| Formula | Symmetry | System | Theory | Remark | Magnetization M [μB/atom] |
|---|---|---|---|---|---|
| Fe-Pt-Ni compound FePt<sub>2</sub>Ni | No. 123 | - | DFT-PBEsol | - | 1.20 |
| hafnium vanadium platinum selenide HfVPtSe<sub>6</sub> | No. 156 | - | DFT-PBE | - | 0.14 |
| Co5Ni | P2/m | +1.5% biaxial strain in the (001) plane | DFT-PBEsol | - | 1.47 |
| Ru-Rh-Co compound RuRhCo<sub>2</sub> | No. 8 | +2% biaxial strain in the (010) plane | TPSS | - | 0.89 |
| As1 C1 Mn3 | No. 221 | - | DFT-PBEsol | not the ground state | 0.61 |
| Ca2CuNiO6 | P4/mmm | - | BLYP | - | 0.12 |
| W-Ir-Co compound W<sub>2</sub>Ir<sub>3</sub>Co<sub>3</sub> | No. 38 | - | DFT-PBE | - | 0.18 |
| NiAs-type MnSe | - | +2% biaxial strain in the (0001) plane | DFT-r2SCAN | - | 0.00 |
| cobalt zinc oxide CoZnO<sub>2</sub> | No. 156 | P3m1 order with 50% unlike pairs | DFT-PBE | - | 0.75 |
| nickel tungsten oxide NiWO<sub>4</sub> | No. 13 | -3.6% uniaxial strain along [001], other dimensions held | DFT-r2SCAN | - | 0.33 |
| Ca7Ni4Sn13 | P4/m | - | DFT-PBE | - | 0.00 |
| lanthanum manganese cobalt oxide LaMn<sub>6</sub>CoO<sub>12</sub> | No. 12 | - | DFT-r2SCAN | - | 1.20 |